First-principles data

We ran MACE-MPA-0 (machine-learned potential) on CaAg₂GeO₄ [I-42m] (uniaxial [100] strain of +1.6%) and found that its energy relative to the unstrained cell is 0.509 meV/atom and its uniaxial stress, positive in tension is 0.649 GPa. When Sr₂ZrTiO₆ [Fm-3m] (uniaxial [001] strain of -3%) is calculated with rigid-ion Morse (force field), the energy relative to the unstrained cell is 9.563 meV/atom and the uniaxial stress, positive in tension is -8.158 GPa. When InGaSb₂ [P3m1] (ε = +3% along [1-100], all other strain components zero) is calculated with DFT-PBE, the energy relative to the unstrained cell is 6.229 meV/atom and the uniaxial stress, positive in tension is 1.970 GPa. When Sc₂Ge₂Se₂S₃ [P3m1] (+1% biaxial (0001) strain at constant perpendicular cell length) is calculated with r2SCAN+rVV10, the energy relative to the unstrained cell is 1.926 meV/atom and the mean in-plane stress, positive in tension is 1.390 GPa. When SnSi₇C₈ [R3m] (uniaxial [0001] strain of -1%) is calculated with DFT-PBE, the energy relative to the unstrained cell is 1.735 meV/atom and the uniaxial stress, positive in tension is -4.915 GPa. When Cu₂AlGaO₄ [P-3m1] (biaxial ε∥ = -2%, (0001) plane) is calculated with DFT-PBE, the energy relative to the unstrained cell is 9.539 meV/atom. When Mg₄SeTe₃ [P-4m2] (biaxial ε∥ = +1.5%, (100) plane) is calculated with DFT-PBE, the energy relative to the unstrained cell is 2.498 meV/atom and the mean in-plane stress, positive in tension is 0.874 GPa. We ran MEAM (force field) on Mn₂FeNi₃ [Pmmm] (strained +6.75% in shear between [010] and [100]) (remark: doubtful: it relaxed to a cell whose proportions differ from the given one's by over 8%) and found that its energy relative to the unstrained cell is 13.64 meV/atom and its shear stress is 5.541 GPa. We ran DFT-PBEsol on CdZn₃O₄ [Cm] (biaxial ε∥ = +2%, (100) plane) and found that its energy relative to the unstrained cell is 5.267 meV/atom and its mean in-plane stress, positive in tension is 3.281 GPa. When In₃GaP₂As₂ [Cm] (ε = +1% along [010], all other strain components zero) is calculated with DFT-PBEsol, the energy relative to the unstrained cell is 0.837 meV/atom and the uniaxial stress, positive in tension is 1.105 GPa. We ran DFT-PBE on WO3 [Cmcm] (-1% uniaxial strain along [100]) and found that its energy relative to the unstrained cell is 0.654 meV/atom and its uniaxial stress, positive in tension is -1.412 GPa. When Li2IrOsO6 [R-3] (-3% biaxial strain in the (0001) plane, other dimensions held) is calculated with SevenNet-0 (machine-learned potential), the energy relative to the unstrained cell is 16.80 meV/atom and the mean in-plane stress, positive in tension is -9.414 GPa. When η2-AlCu [C2/m] (+3% uniaxial strain along [001]) is calculated with EAM (force field), the energy relative to the unstrained cell is 4.635 meV/atom and the uniaxial stress, positive in tension is 3.738 GPa. When wurtzite CdSe [P6₃mc] (uniaxial [0001] strain of -2%) is calculated with rev-vdW-DF2, the energy relative to the unstrained cell is 1.976 meV/atom and the uniaxial stress, positive in tension is -1.035 GPa. When Sc2PbS4 [Pnma] (+1% uniaxial strain along [001]) is calculated with DFT-PBE, the energy relative to the unstrained cell is 0.567 meV/atom and the uniaxial stress, positive in tension is 0.887 GPa. We ran DFT (LDA) on tetragonal LaVO₄ [I4₁/amd] (biaxial ε∥ = +1%, (100) plane) and found that its energy relative to the unstrained cell is 2.814 meV/atom and its mean in-plane stress, positive in tension is 3.020 GPa.